First-principles data

formula & symmetry & case & method & remark & result \\
\hline
Pd2Si & P-62m, No. 189 & C at a vacancy trap on the Si sublattice, energetically preferred inequivalent Si site, C surrounded by 6 Pd, with vacancy formation, relative to diamond and elemental Si & r²SCAN+rVV10 on rescaled r²SCAN geometries & not checked against measurements & solution energy (without zero-point energy) 4.30 eV \\
the reaction CH3OH* → CH2OH* + H* on Ru(10-15) precovered with 1.8 (Cp) per nm² & - & 1.69 nm² cell & rev-vdW-DF2 & this method missed its lab check on clean surfaces' barriers; the barrier may be too high, as the path starts above the reactants' lowest state; any barrier to entering the layer is left out & energy of the transition state relative to the gas-phase reactant -0.13 eV \\
corundum (Al2O3) & - & nearest-neighbor Mg_Al–Hf_Al pair, charge +1, spin 1/2, about C1 symmetry, nucleus: O with 4 Al at 1.89 to 2.07 Å, 2.37 Å from the atom with the most spin & PBEsol on HSE06 geometries & - & isotropic ¹⁷O hyperfine coupling a -20.7 MHz; axial ¹⁷O hyperfine coupling b (A∥ = a + 2b) -42.7 MHz; quadrupole coupling eQVzz/h of ¹⁷O -2.68 MHz; net spin on the atom (in its Voronoi cell) 0.267 electrons \\
hydroxylated anatase TiO2(001), with 4.7 terminal OH per nm² & - & O atom (bonded to H and O, and to Ti of the surface) of intact adsorbed H2O2, coverage 0.78 per nm² & HSE06 ΔSCF on r²SCAN+rVV10 geometries & not checked against measurements; the real surface's full reconstruction is left out; less sure, as electrons probably drifted into a level that the hole pulls down & core-level O 1s binding-energy shift (relative to O bonded to H and O in gaseous H2O2) -0.51 eV \\
Ge(100)-(2×1):OH,H with one OH and one H per dimer and the OH groups aligned along one side of the row & - & reaction O-H* + SiCl4 → O-SiCl3* + HCl (first ligand exchange), in-plane supercell area 1.28 nm² & RPBE//r²SCAN+rVV10 & r2SCAN+rVV10 missed its lab check on barriers & activation barrier (largest rise from a minimum to a saddle) 0.27 eV; transition-state energy (relative to the separated reactants) 1.11 eV; reverse barrier (largest rise from a minimum to a saddle) 0.78 eV; overall barrier (largest rise from any state to a later one, desorption included) 1.11 eV \\
Ge dangling bond backed by two Si and one Ge near the interface of SiO2 on relaxed Si0.75Ge0.25(001) & - & 1.4 Å into the Si0.75Ge0.25 from interface 1, total charge +1, reaction: Ge-H + H in a bond of the channel → bare Ge + H2 & HISS & one path at one site in one model; the reactants have a lower arrangement; the same calculation in HSE06 missed its lab check & energy of the initial state relative to the neutral dangling bond alone, H2 in the gas and a hole at the valence edge of Si0.75Ge0.25 -0.11 eV \\
4H-SiC & - & nearest-neighbor Ga_Si–C_Si pair, 4H polytype, charge 0, spin 1/2, on the hexagonal site of Si and the quasi-cubic site of Si, about Cs symmetry, nucleus: C with 4 Si at 1.89 Å, 6.3 Å from the atom with the most spin, mean of 2 alike & DD-PBE0 on HSE06 geometries & - & isotropic ¹³C hyperfine coupling a 2.93 MHz; axial ¹³C hyperfine coupling b (A∥ = a + 2b) 3.22 MHz; net spin on the atom (in its Voronoi cell) 0.028 electrons \\
a-In-Zn-O (cation ratio In:Zn = 2:1) & - & O atom (bonded to 4 In; 2.65 Å from the defect) at interstitial H (charge -1; as H on metal; nearest metals In at 1.7 Å, Zn at 1.8 Å, In at 2.1 Å, In at 3.3 Å and In at 3.4 Å) & DFT (r2SCAN) & such values missed their lab check; a learned potential made the glass; usually not the lowest form at this charge & quadrupole coupling C_Q of ¹⁷O -2.11 MHz; field-gradient asymmetry η 0.87 \\
ZrO2(-111) (monoclinic, hydroxylated, bridging OH at 4.5 nm⁻²) & - & surface O atom (bonded to Zr, and to Zr of the adsorbate; accepting an H bond from O; 0.5 Å above the adsorbate-free surface's top heavy atom) beside the adsorbed product of the step O-H* + O-Zr(C5H5)(NMe2)2* → (O)2Zr(C5H5)(NMe2)* + HNMe2 (earlier: ZrCp(NMe2)3 binds at O-H and loses NMe2 as HNMe2), 0.75 nm⁻² coverage & HSE06 ΔSCF on r²SCAN+rVV10 geometries & its lab check passed, but had no case like this; the product may have lower forms & core-level O 1s binding energy (from the vacuum level of the adsorbate-free surface, calibrated to one measured line) 533.64 eV; core-level O 1s binding-energy shift (relative to the substrate's own line) -0.99 eV \\
amorphous In-Ga-Zn-O (In:Ga:Zn = 3:2:1) & - & O atom (bonded to 2 In and 2 Zn; to 3 In and 1 Zn without the defect; 3.81 Å from the defect) at an O vacancy holding one H (charge -1; as H on metal; the missing O was bonded to 1 In, 1 Ga and 2 Zn; nearest metals Ga at 1.8 Å, Zn at 2.1 Å, In at 2.4 Å, Zn at 2.7 Å and Ga at 3.2 Å) & DFT (r2SCAN) & not checked against measurements; a learned potential made the glass; it may ionize in a larger cell; metals trap two of the electrons, and in HSE06 such forms are almost never as stable as charge +1; without the cell's charged background, about 0.2 eV higher per unit of positive charge; with the core hole its sign may differ & initial-state O 1s binding-energy shift (relative to its element's mean in the defect-free film) -0.28 eV; initial-state O 1s binding-energy shift (relative to the same atom without the defect) -0.15 eV \\
β-Si3N4(0001) surface with 6.0 NH2 and 6.0 NH groups per nm² & - & C atom (in a molecule with no bond to the surface; bonded to 3 H and C) of intact adsorbed EtCOOH, 0.67 nm⁻² coverage & PBEsol ΔSCF on r²SCAN+rVV10 geometries & its lab check passed, but had no case like this & core-level C 1s binding energy (from the vacuum level of the adsorbate-free surface, calibrated to one measured line) 289.18 eV \\
tetragonal (P42/nmc) Hf0.5Zr0.5O2 with N on 3.12% of the anion sites and F on 3.12% of the anion sites & - & stress-free, one quasi-random Hf16Zr16O60N2F2 cell & HSE06 on r²SCAN+rVV10 geometries & not checked against measurements; the tetragonal cell is distorted, and is tetragonal only on average & calculated band gap (counting any defect levels) 5.36 eV \\